DFT results

Calculations on BaKBiTe3 (No. 11) with DFT-PBEsol yield a calculated E_gap of 1.24 eV.
With DFT-PBEsol, we obtain for KLiNb2S6 (No. 146) (+1% biaxial strain in the (10-10) plane) a calculated E_gap of 1.07 eV.